At the DFT (PBEsol) level, Sc₃RhGa₃Si₂ (space group P6̄2m) shows a volume of 16.4 Å³/atom.
At the DFT-LDA level, Nb₆WC₂N₅ (space group P1) shows an electronic density of states near the Fermi level (within about 0.4 eV) of 0.310 states/eV per atom.
According to r2SCAN meta-GGA, the (110) surface of La2YCu3O6 (space group C2/m) (7.2 Å film) has an ionization energy of 4.09 eV.
According to optB88-vdW, a cobalt dopant on an iridium site (Co_{Ir}) in Ca₃Ir₄Si₄ (space group I4̄2m) (1 in 12) (remark: doubtful: it includes the strain energy of another functional's geometry) has a ΔE_sub of 0.80 eV.
At the SG4 level, the (001) surface of Zr2Sn (space group Pnma) (18.2 Å film) shows a work function φ of 3.23 eV.
At the rev-vdW-DF2 level, a (101̄0)-oriented film of YPt₂Ga (about 11 Å thick (on the ordered crystal's own axes), with Au for the outermost Pt) shows a work function φ of 3.93 eV.
At the r2SCAN meta-GGA level, the (110) surface plane of MgIrZn (space group I4mm) (13.3 Å film) shows a work function φ of 4.40 eV.
According to DFT (PBEsol), the (101) surface of L10 VIr (space group P4/mmm) (13.1 Å film) has a surface energy γ of 2.54 J m⁻².
At the optB88-vdW level, Rb₂KPdF₆ (space group I4/m) shows an electronic density of states near the Fermi level (within about 0.4 eV) of 0.320 states/eV per atom.
According to r2SCAN meta-GGA, Ta₄CoAl (space group P4/mcc) has an electronic density of states near the Fermi level (within about 0.4 eV) of 0.782 states/eV per atom.
According to r2SCAN meta-GGA, WAlO₄ (space group I4₁/a) has an E_f of -2.60 eV/atom.
According to HSE12s+SOC, the (010) surface plane of Au₃GaSn (space group P2₁/m) (6.3 Å film) (remark: doubtful) has an electronic density of states near the Fermi level (within about 0.2 eV) of 0.308 states/eV per atom.
At the PET-OMat-S (machine-learned potential) level, a neutral interstitial copper atom (Cuᵢ) in ordered PtS₀.₂Se₀.₈Te (space group P3m1) (45-atom cell, from the pure elements) (remark: doubtful: it includes the strain energy of another functional's geometry) shows a formation enthalpy of 1.02 eV.
At the MACE-MPA-0 (machine-learned potential) level, RhPdO2 (space group R-3m) shows a volume of 12.6 Å³/atom.
According to HSEsol, the (010) surface plane of Mg₆SSe₅ (space group C2/m) (17.2 Å film) has an E_vac − E_CBM of 3.55 eV.
At the HSE12s+SOC level, the (100) surface of InSn3Bi (space group P21/m) (7.7 Å film) shows a work function φ of 3.80 eV.
At the r2SCAN meta-GGA level, Hf₂CuIn (space group I4/mmm) shows an E_f of -0.20 eV/atom.
According to optB86b-vdW, Hf₂ScPdCu₂Zn₃ (space group Amm2) has an electronic density of states near the Fermi level (within about 0.4 eV) of 0.743 states/eV per atom.
According to r2SCAN meta-GGA, a neutral Cl vacancy (site 1 of 2) in Na3LuCl6 (space group R3) (30-atom cell) has a net μ_spin per cell of 1 μ_B and a largest local magnetic moment (spin contribution) of 0.122 μ_B.
According to GAM, a (110)-oriented film of Y₃ScIn₄ (about 10 Å thick, with Ga for the outermost In) has a work function φ of 3.37 eV.
According to HISS, CaHfO₃ (space group R3̄) has a calculated lowest direct band-gap energy E_dir of 7.625 eV.
According to DFT-LDA, a neutral interstitial nitrogen atom (Nᵢ) in Mg₂Sc₆C (space group Fm3̄m) (36-atom cell, from the pure elements) (remark: doubtful: it includes the strain energy of another functional's geometry) has a formation enthalpy of -5.21 eV.
At the HSE06 hybrid DFT level, a neutral nickel-site vacancy (V_{Ni}) in Mo₃Ru₂Ni (space group P6̄m2) (54-atom cell) shows an electronic density of states near the Fermi level (within about 0.4 eV) of 0.623 states/eV per atom.
At the TM level, Ag₆InGa₈ (space group R3̄) (remark: doubtful) shows an electronic density of states near the Fermi level (within about 0.4 eV) of 0.286 states/eV per atom.